{"formula": "La2Hf2O7 glass", "case": "reaction La-O + NH3 → La-NH2 + H-O of one molecule with one La-O bond, lowest value found among bonds of this type", "xc": "PBE0-D3(BJ) on r2SCAN+rVV10 geometries", "remark": "barely checked against measurements; a learned potential made the glass; probably about 0.2 eV too low, to judge by coupled cluster on molecules; the search is unsure in glasses with a metal; the energy may include a settling of the glass", "reaction barrier measured from the free molecule and the empty glass [eV]": 0.00}
{"formula": "Nb2O5 glass", "case": "reaction Nb-O + H2S → Nb-SH + H-O of one molecule with one Nb-O bond, averaged over 2 representative bonds", "xc": "rev-vdW-DF2 on r2SCAN+rVV10 geometries", "remark": "barely checked against measurements; a learned potential made the glass; probably about 0.2 eV too low, to judge by coupled cluster on molecules; the search is unsure in glasses with a metal; many such bonds gave no path; the molecule may have easier ways to react; at some sites the attacked bond doesn't fully break", "reaction barrier measured from the free molecule and the empty glass [eV]": 0.91}